Crystal	Space group	Functional	Result
RbBi2CuBr8	P-1	r2SCAN+rVV10	band centre from the valence band top (filled shells, Cu 3d) -0.39 eV; electrons per atom (filled shells, Br 4p) 5.4; band centre from the valence band top (filled shells, Br 4p) -2.69 eV
trigonal BaCl<sub>6</sub>HgPa	P-31c	r2SCAN+rVV10	band centre from the valence band top (filled shells, Pa 5f) -1.60 eV; electrons per atom (filled shells, Cl 3p) 5.4; band centre from the valence band top (filled shells, Cl 3p) -4.11 eV